Calculated properties

- CaLiSb in F-43m: r²SCAN+rVV10 bulk modulus B 40 GPa
- calcium peroxide in I4/mmm: r²SCAN0 net magnetic moment μ 0.00 μB per atom
- Mn4Y8Ba5O21 in I4/m: r²SCAN+U bulk modulus B 124 GPa
- AuRh36Ni23La12 in P-6m2: r²SCAN cell volume per atom 16.1 A^3/atom